{"formula": "α-cristobalite SiO2(101) with 4.9 single silanols per nm²", "case": "reaction O-Ge(OEt)3* + NH3 → O-Ge(NH2)(OEt)2* + EtOH (co-reactant's ligand exchange; following O-H* + Ge(OEt)4 → O-Ge(OEt)3* + EtOH; the grafted Ge is bonded to one O of the surface), 1.63 nm² cell", "xc": "transition-state theory on HSE06-D3(BJ)//r2SCAN+rVV10 with a CCSD(T) cluster correction", "remark": "r2SCAN+rVV10 missed its lab check on barriers; a higher saddle may lie on the way; the products lie above the transition state", "base-10 logarithm of the forward reaction rate constant (s⁻¹) from the adsorbed complex at 300 °C": 2.5, "base-10 logarithm of the forward reaction rate constant (s⁻¹) from the adsorbed complex at 400 °C": 3.8}
{"formula": "Si0.5Ge0.5(100)(2×1) with one Cl per dimer atom", "case": "etch step (*Ge)(*Si)GeCl2 + Cl(g) → (*Ge)GeCl3 + *Si• (Cl• breaking the Ge-Si back bond, from the Ge side; once the site has reacted with 1 Cl2), at a site where one Ge atom starts bonded to Cl at 2.18, Cl at 2.27, Si at 2.44, Ge at 2.53 Å, 1.22 nm² cell", "xc": "transition-state theory on r2SCAN+rVV10", "remark": "this method missed its lab check on barriers; includes the strain of a crowded layer; one random arrangement of the alloy; semilocal DFT tends to lower or remove radicals' barriers; the path was followed in a higher electronic state; the saddle may be that of another motion", "log10 of the surface reaction rate constant in s⁻¹ at 25 °C, from the adsorbed state": 7.0, "log10 of the surface reaction rate constant in s⁻¹ at 250 °C, from the adsorbed state": 9.3, "log10 of the surface reaction rate constant in s⁻¹ at 600 °C, from the adsorbed state": 10.5}
{"formula": "β-Si3N4(0001) with respective NH2 and NH surface densities of 6.0 and 6.0 nm⁻²", "case": "reaction Ta-N-H* + TiCl4 → Ta-N-TiCl3* + HCl (next cycle's ligand exchange; following N-H* + TaCl5 → N-TaCl4* + HCl and then N-TaCl4* + NH3 → N-TaCl3(NH2)* + HCl and then N-TaCl3(NH2)* + NH3 → N-TaCl2(NH2)2* + HCl and then N-TaCl2(NH2)2* + NH3 → N-TaCl(NH2)3* + HCl and then N-TaCl(NH2)3* + NH3 → N-Ta(NH2)4* + HCl; the grafted Ta is bonded to one NH of the surface), slab area 1.50 nm² per cell", "xc": "transition-state theory on HSE06-D3(BJ)//r2SCAN+rVV10", "remark": "r2SCAN+rVV10 missed its lab check on barriers; a higher saddle may lie on the way; the products lie above the transition state; the saddle covers only a later part of the step", "log₁₀(kf / s⁻¹) from the initial state, T = 100 °C": -1.3, "log₁₀(kf / s⁻¹) from the initial state, T = 200 °C": 1.9, "log₁₀(kf / s⁻¹) from the initial state, T = 300 °C": 4.0, "log₁₀(kf / s⁻¹) from the initial state, T = 400 °C": 5.5}
{"formula": "hydroxylated α-Al2O3(0001), with 15.3 bridging OH per nm²", "case": "reaction O-ZrCl3* + H2O → O-ZrCl2(OH)* + HCl (co-reactant's ligand exchange; following O-H* + ZrCl4 → O-ZrCl3* + HCl; the grafted Zr is bonded to one O and two OH of the surface), 1.37 nm² cell", "xc": "transition-state theory on rev-vdW-DF2//r2SCAN+rVV10", "remark": "r2SCAN+rVV10 missed its lab check on barriers; the products lie above the transition state", "base-10 logarithm of the forward reaction rate constant (s⁻¹) from the adsorbed complex at 300 °C": 8.0, "base-10 logarithm of the forward reaction rate constant (s⁻¹) from the adsorbed complex at 400 °C": 8.8}
{"formula": "clean adatom-covered Ge(111)-(2×2) surface", "case": "reaction PH2C(CH3)3(g) → PHC(CH3)3* + H* (dissociative adsorption; PHC(CH3)3 goes to the Ge rest atom and H to the Ge adatom) at an adatom and the nearest rest atom (bare Ge and bare Ge), periodic surface cell, 1.66 nm²", "xc": "transition-state theory on rev-vdW-DF2//r2SCAN+rVV10", "remark": "r2SCAN+rVV10 missed its lab check on barriers", "log10 of the surface reaction rate constant in s⁻¹, starting from the adsorbed state, at 300 °C": 9.7, "log10 of the surface reaction rate constant in s⁻¹, starting from the adsorbed state, at 400 °C": 10.2, "log10 of the surface reaction rate constant in s⁻¹, starting from the adsorbed state, at 500 °C": 10.5}
{"formula": "otherwise H-terminated Si(001)-(2×1)", "case": "reaction Ga(CH3)2* + H* → GaCH3* + CH4(g) (elimination from an adsorbed fragment; the group's CH3 leaves with the other site's H, and its Ga atom bonds to that site) at neighbouring atoms of two dimers in one row (Si-Ga(CH3)2 and Si-H), slab area 2.36 nm² per cell", "xc": "transition-state theory on r2SCAN+rVV10", "remark": "not checked against measurements", "common logarithm of the barrier-crossing rate coefficient in s⁻¹ at 400 °C": -1.2, "common logarithm of the barrier-crossing rate coefficient in s⁻¹ at 600 °C": 1.9, "common logarithm of the barrier-crossing rate coefficient in s⁻¹ at 800 °C": 3.9, "common logarithm of the barrier-crossing rate coefficient in s⁻¹ at 1000 °C": 5.2}
{"formula": "otherwise uncovered (110) surface of InAs", "case": "reaction Cl* + H* → HCl(g) (recombinative desorption) at two bonded surface atoms (In-Cl and As-H), periodic surface cell, 1.57 nm²", "xc": "transition-state theory on rev-vdW-DF2//r2SCAN+rVV10", "remark": "r2SCAN+rVV10 missed its lab check on barriers", "base-10 logarithm of the barrier-crossing rate constant in s⁻¹ at 400 °C": 4.8, "base-10 logarithm of the barrier-crossing rate constant in s⁻¹ at 550 °C": 6.3, "base-10 logarithm of the barrier-crossing rate constant in s⁻¹ at 700 °C": 7.3}
{"formula": "hydroxylated (111) surface of bixbyite-type In2O3, bearing 3.4 bridging OH groups per square nanometre", "case": "reaction O-GaCl2* + H2O → O-GaCl(OH)* + HCl (co-reactant's ligand exchange; following O-H* + GaCl3 → O-GaCl2* + HCl; the grafted Ga is bonded to one O and one OH of the surface), periodic surface cell, 1.78 nm²", "xc": "transition-state theory on ωB97M-V//r2SCAN+rVV10", "remark": "r2SCAN+rVV10 missed its lab check on barriers; a lower path may exist; the barrier may be largely the molecule's release from another site; the products lie above the transition state", "log10 of the surface reaction rate constant in s⁻¹, starting from the adsorbed state, at 400 °C": 4.1}